We ran PBE+D3(BJ) on hexagonal ordered In₀.₅Ga₀.₅S₀.₅Se₀.₅ in P-6m2 (-1% uniaxial strain along [0001]) and found that its mean transverse strain is 0.120 %.
When trigonal ScLuAl₂O₆ (scandium lutetium aluminum oxide) in P-3m1 is calculated with DFT (PBE), the lattice constant a is 3.303 Å, the lattice constant c is 11.55 Å, the density is 5.627 g/cm³, the mean distance to the nearest neighbour is 1.931 Å, the shortest distance from Sc to its first shell of neighbours is 2.148 Å and the longest distance from Sc to its first shell of neighbours is 2.148 Å.
When tetragonal TiSi₃O₈ in P-4m2 (P-4m2 order) is calculated with DFT (r2SCAN), the volume is 18.6 Å³ per atom.
We ran DFT (PBE) on orthorhombic ordered MgCdSi₀.₅Ge₀.₅O₄ in Imm2 (remark: doubtful: it includes the strain energy of another functional's geometry) and found that its energy of formation is -1.90 eV per atom.
When trigonal InGaAlAs₃ (indium gallium aluminum arsenide) in P3m1 is calculated with r²SCAN+D3(BJ) (remark: without LO-TO splitting), the top optical phonon is 373 cm⁻¹.
When tetragonal ordered Sc₀.₅In₀.₂₅Al₀.₂₅N in P4/mmm (-1.5% uniaxial strain along [001]) is calculated with PET-OMAD-S (machine-learned potential), the energy relative to the unstrained cell is 2.212 meV/atom and the uniaxial stress, positive in tension is -4.451 GPa.
When monoclinic ordered Ge₀.₂₅Si₀.₇₅O₂ in P2/m (-3.6% uniaxial strain along [100]) is calculated with PBE0, the theoretical band gap is 6.40 eV.
When an atomically thin sheet of ZrS₂ (zirconium sulfide) (+0.75% uniaxial strain along a shortest lattice vector) is calculated with PET-OMAD-S+D3(BJ) (machine-learned potential), the lowest optical phonon at the zone centre (negative if imaginary) is 153.6 cm⁻¹.
We ran PBE+D3(BJ) on tetragonal AlPS₄ in P-42c (+3% biaxial strain in the (001) plane) and found that its strain normal to the (001) plane is -4.075 %.
We ran rev-vdW-DF2 on trigonal VWSSe₃ in P3m1 and found that its net moment is 0.13 μB per atom.
When monoclinic SnCdSSe in Pm (on the lattice of SnGeSSe) is calculated with rev-vdW-DF2, the mean distance to the nearest neighbour is 2.675 Å and the mean distance from the Cd site to its 3 nearest neighbours is 2.681 Å.
We ran PET-OMat-S+D3(BJ) (machine-learned potential) on triclinic In₃As₂Sb in P1 (remark: without LO-TO splitting) and found that its top optical phonon is 211 cm⁻¹.
When monoclinic ordered Ca₀.₅Sr₀.₅O₂ in C2/m is calculated with DFT (PBEsol), the transverse speed of sound in a polycrystal is 2.973 km/s and the elastic Debye temperature is 416.5 K.
When orthorhombic HfWO₅ (hafnium tungsten oxide) in Pmn2₁ (-1.5% uniaxial strain along [100]) is calculated with HSE06@PBE, the theoretical band gap is 2.52 eV.
We ran DFT (PBEsol) on Si (remark: without LO-TO splitting) and found that its top optical phonon is 516 cm⁻¹. Experiment gives Si (Fd-3m) a highest zone-centre phonon of 520 cm⁻¹ (Raman scattering).
We ran DFT (PBEsol) on LiCaMg2 in P4/mmm (+1.2% biaxial strain in the (001) plane) and found that its volume is 25.6 Å³ per atom.
We ran DFT (PBE) on tetragonal ZrSnTe (zirconium tin telluride) in P4/nmm (on the lattice of ZrGeTe) and found that its bulk modulus is 136 GPa.
When hexagonal VCo₆Ge₃Si₃ in P6mm is calculated with DFT (PBEsol), the density of states within about 0.4 eV of the Fermi level is 0.758 states/eV per atom, the spin polarisation near the Fermi level is 2.06 % and the largest spin moment on one atom is 0.572 μB.
When trigonal TaReSSe₃ in P3m1 is calculated with PBE+D3(BJ), the energy of formation is -0.58 eV per atom.
When monoclinic YNbO₄ (yttrium niobium oxide) in P2₁ is calculated with DFT (r2SCAN), the mean electron mass is 1.97 electron masses.
We ran SevenNet-l3i5 (machine-learned potential) on tetragonal Ti₄CP in I-4m2 (remark: without LO-TO splitting) and found that its top optical phonon is 629 cm⁻¹.
When orthorhombic Al₃PAs₂ in Imm2 (+2% uniaxial strain along [100], other dimensions held) is calculated with DFT (PBE), the theoretical smallest direct gap is 1.688 eV.
When weberite-type Y₃TaO₇ in C222₁ (+2% uniaxial strain along [010], other dimensions held) is calculated with optB88-vdW, the mean electron mass is 1.14 electron masses.
When tetragonal intermetallic YMnAl in P4/nmm is calculated with PET-OMat-S (machine-learned potential), the bulk modulus is 63 GPa.